At the rev-vdW-DF2 level, Zn(C$_2$H$_5$)$_2$ adsorbed on C$_2$H$_5$-precovered Ir(111) with 4.8 C$_2$H$_5$ per nm² (in-plane cell area 1.03 nm²) (remark: it may split as it lands) shows a Bader charge on the adsorbate (net) of 0.22 e, a Δφ on adsorption of -0.10 eV and a highest harmonic wavenumber of the adsorbate of 3029 cm^-1.

According to rev-vdW-DF2, Rh(100) with adsorbed C$_2$H$_5$ has a Bader charge on the adsorbate (net) of -0.12 e, a work function change upon adsorption at one adsorbate per 1.16 nm² of -0.40 eV and a highest harmonic wavenumber of the adsorbate of 2998 cm^-1.